Task: estimate the Boltzmann equation in r²SCAN result for Pt$_2$TiO$_6$ in No. 12 (temperature: 300).
Answer: mean relative phonon linewidth at 300 K (r2SCAN) 3.1 % and off-diagonal fraction κ$_{OD}$/κ$_L$ at 300 K (BTE, r2SCAN) 2.43 %

Q: What does Boltzmann equation in r²SCAN give for PdF2-type nickelous fluoride in No. 205 (temperature: 300)?
A: The mean relative phonon linewidth at 300 K (r2SCAN) is 1.2 % and the off-diagonal fraction κ$_{OD}$/κ$_L$ at 300 K (BTE, r2SCAN) is 3.18 %.

Task: estimate the Boltzmann equation in r²SCAN result for TlBa$_6$Zr$_6$TaO$_{21}$ in No. 148 (temperature: 300).
Answer: mean relative phonon linewidth at 300 K (r2SCAN) 2.7 %

Q: What does Boltzmann equation in r²SCAN give for CsReO4 in Pnma (temperature: 300)?
A: The mean relative phonon linewidth at 300 K (r2SCAN) is 60.5 %.

Q: What does Boltzmann equation in r²SCAN give for CuTaVO$_6$ in No. 14 (temperature: 300)?
A: The mean relative phonon linewidth at 300 K (r2SCAN) is 1.9 % and the off-diagonal fraction κ$_{OD}$/κ$_L$ at 300 K (BTE, r2SCAN) is 11.46 %.

Task: estimate the Boltzmann equation in r²SCAN result for KAg$_5$Si$_3$O$_9$ in No. 19 (temperature: 300).
Answer: mean relative phonon linewidth at 300 K (r2SCAN) 11.2 %

Task: estimate the Boltzmann equation in r²SCAN result for K7NaSn2Ge6 in Pa-3 (temperature: 300).
Answer: mean relative phonon linewidth at 300 K (r2SCAN) 16.2 %

Q: What does Boltzmann equation in r²SCAN give for Sn4O7 in P2/m (temperature: 300)?
A: The mean relative phonon linewidth at 300 K (r2SCAN) is 0.9 %.

Q: What does Boltzmann equation in r²SCAN give for TlMoF$_4$ in No. 14 (temperature: 300)?
A: The mean relative phonon linewidth at 300 K (r2SCAN) is 7.2 % and the wave-like tunneling fraction of the lattice thermal conductivity at 300 K calculated with r2SCAN is 65 %.

Task: estimate the Boltzmann equation in r²SCAN result for HgMn2S3 in P3m1 (temperature: 300).
Answer: mean relative phonon linewidth at 300 K (r2SCAN) 5.1 % and off-diagonal fraction κ$_{OD}$/κ$_L$ at 300 K (BTE, r2SCAN) 8.55 %

Task: estimate the Boltzmann equation in r²SCAN result for CsCuGeSe3 in P4cc (temperature: 300).
Answer: mean relative phonon linewidth at 300 K (r2SCAN) 4.8 % and wave-like tunneling fraction of the lattice thermal conductivity at 300 K calculated with r2SCAN 45 %

Q: What does Boltzmann equation in r²SCAN give for BaRuO$_4$ in No. 14 (temperature: 300)?
A: The mean relative phonon linewidth at 300 K (r2SCAN) is 10.4 %.